DFT results

## missing O atom with N added, near the boundary of amorphous HfO2 on amorphous SiO2 (model 2), in the amorphous HfO2, 0.3 Å away from interface 1
HSE06 results
remark: one site in one model; the passivant doesn't stay bonded at the defect; its depth differs with its charge
total spin magnetisation in charge state +4: 1 μ_B
nearest-neighbor distance of the N atom, to O, charge state +4: 1.144 Å
IAO charge on the nitrogen atom (q = +4): 0.07 e
max. Hirshfeld spin per atom (N, q = +4): 0.42 μ_B

## one Ta atom on free-standing intact monolayer h-BN under 2% biaxial tension
r²SCAN+rVV10 results
remark: not checked against measurements; assumes that the spin changes freely
penetration barrier through the sheet from the landing site: 3.66 eV

## decomposition of *CH3OH to *CH3 and *OH on CO-modified Ir(111) (CO coverage 3.9 nm⁻²), surface cell area 1.03 nm²
optB88-vdW//rev-vdW-DF2 results
remark: the same calculation in rev-vdW-DF2 missed its lab check on clean surfaces' barriers
energy barrier for the surface reaction from the adsorbed initial state: 1.98 eV
reverse barrier referenced to the products adsorbed separately: 1.85 eV
transition-state energy relative to the gas-phase reactant: 1.36 eV
transition-state destabilization relative to the clean surface, both energies referenced to the gas (positive = less stable): -0.05 eV

## alpha-quartz SiO2 (space group #154), Si vacancy complexed with a P dopant on a Si site, total magnetic moment 1 μB for q = -2 and 0 μB for q = -3, metastable configuration at q = -2
HSE06 results
remark: one charge is never the lowest (negative U); an unsure charge correction; such energies were too low in their lab check
vertical emission energy for radiative capture of an electron by the defect in charge state -2: 1.74 eV
Franck-Condon photoionization energy for electron release from charge -3: 4.30 eV
E_em for hole capture at q = -3 (vertical, if radiative): 3.52 eV
Franck-Condon photoionization energy for hole release from charge -2: 6.08 eV